Task: estimate the WC result for orthorhombic MgHgZn3S5 (Imm2, no. 44) (at the lattice parameters of MgHgZn3Se5).
Answer: electron effective mass 0.13 electron masses

Q: What does SCAN give for tetragonal HfGeO4 (P-4m2, no. 115)?
A: The electron effective mass is 0.28 electron masses.

Task: estimate the r²SCAN+D3(BJ) result for ZrMo2O8 (C2/m) (+1.6% uniaxial strain along [001], other dimensions held).
Answer: electron effective mass 1.01 electron masses

Q: What does N12-SX give for rhombohedral InTlF6 (R-3, no. 148) (at the lattice parameters of InRhF6)?
A: The electron effective mass is 0.54 electron masses.

Task: estimate the DFT-PBEsol result for orthorhombic Ca2Hf2S3O3 (Fmm2, no. 42) (at the lattice parameters of Ca2Ti2S3O3).
Answer: electron effective mass 0.50 electron masses

Task: estimate the DFT-r2SCAN result for monoclinic Na2PbHfSe4 (P2/m, no. 10) (remark: doubtful).
Answer: electron effective mass 0.58 electron masses

Task: estimate the HSE12 result for Cs2AgAuTe2 (P-6m2).
Answer: electron effective mass 0.04 electron masses

Task: estimate the r²SCAN+D3(BJ)-ATM result for rhombohedral CGa4Cl6O (R3m, no. 160) (at 1 GPa) (remark: doubtful).
Answer: electron effective mass 1.31 electron masses

Task: estimate the DFT-HSE06 result for lime (CaO) (-2.4% (110) biaxial strain).
Answer: electron effective mass 0.54 electron masses
In the lab, unstrained CaO (phase not stated) shows an electron mass of 0.5 m_e (700 K, Hall mobility).

Q: What does mBJ give for rhombohedral Na4AgI5 (R-3m, no. 166) (remark: doubtful)?
A: The electron effective mass is 0.45 electron masses.

Q: What does DFT-PBEsol give for Cd6S2SeTe3 (Cm) (+2% biaxial strain in the (001) plane)?
A: The electron effective mass is 0.05 electron masses.

Q: What does vdW-DF-cx give for In2Si2O7 (C2/m) (at 3 GPa)?
A: The electron effective mass is 0.35 electron masses.

Q: What does MGGAC give for C4O6 (P21/c)?
A: The electron effective mass is 0.76 electron masses.

Task: estimate the DFT-HSE06 result for triclinic KPH (P1, no. 1) (uniaxial strain ε = -1.5% along [100]).
Answer: electron effective mass 0.49 electron masses

Q: What does WC give for rhombohedral CdSiBr6 (R-3, no. 148)?
A: The electron effective mass is 0.25 electron masses.

Task: estimate the mBEEF result for monoclinic Cd2Al3GaTe8 (C2, no. 5).
Answer: electron effective mass 0.54 electron masses

Q: What does DFT-HSE06 give for trigonal MgCdZn2Te4 (P3m1, no. 156)?
A: The electron effective mass is 0.13 electron masses.

Task: estimate the r²SCAN+rVV10 result for rhombohedral CdPb2Br6 (R-3m, no. 166).
Answer: electron effective mass 0.40 electron masses

Task: estimate the vdW-DF-C09 result for tetragonal Rb2AgBr7 (I4/mmm, no. 139).
Answer: electron effective mass 0.24 electron masses

Task: estimate the DFT-PBEsol result for Ba2LaTaO6 (C2/m) (+1% uniaxial strain along [100]) (remark: doubtful).
Answer: electron effective mass 0.73 electron masses

Task: estimate the MS2 result for tetragonal KAlSe2 (I-42d, no. 122).
Answer: electron effective mass 0.28 electron masses

Q: What does DFT-r2SCAN give for orthorhombic AlO (Imm2, no. 44) (-1% (010) biaxial strain) (remark: doubtful)?
A: The electron effective mass is 0.68 electron masses.

Task: estimate the DFT-r2SCAN result for RbPbRhF6 (F-43m) (at 2 GPa).
Answer: electron effective mass 1.00 electron masses

Q: What does GLLB-SC give for tetragonal HfO2 (uniaxial strain ε = -1.6% along [110])?
A: The electron effective mass is 0.98 electron masses.

Task: estimate the DFT-r2SCAN result for hexagonal BaAl2In2O7 (P63/m, no. 176) (at 4.5 GPa).
Answer: electron effective mass 0.38 electron masses

Q: What does DFT-HSE06 give for KAg3ZrSe2S2 (Cmm2) (+1% biaxial strain in the (001) plane)?
A: The electron effective mass is 0.33 electron masses.

Task: estimate the DFT-HSE06 result for rhombohedral Sc2CoCrO6 (R-3, no. 148) (remark: doubtful).
Answer: electron effective mass 1.93 electron masses

Q: What does rVV10 give for trigonal GeBi2Sb2S7 (P-3m1, no. 164)?
A: The electron effective mass is 0.22 electron masses.

Task: estimate the rVV10 result for CCl3F3Sn (C2/m) (remark: doubtful).
Answer: electron effective mass 2.03 electron masses

Q: What does DFT-r2SCAN give for Rb5AuO2Se (P4/mmm)?
A: The electron effective mass is 0.94 electron masses.

Task: estimate the DFT (LDA) result for GeH3BCl5PSn (P21/m) (at 1 GPa).
Answer: electron effective mass 1.03 electron masses

Q: What does r²SCAN+rVV10 give for trigonal ScGe2BiTe5 (P3m1, no. 156) (-3% (0001) biaxial strain) (remark: doubtful: two programs disagree under rev-vdW-DF2)?
A: The electron effective mass is 0.63 electron masses.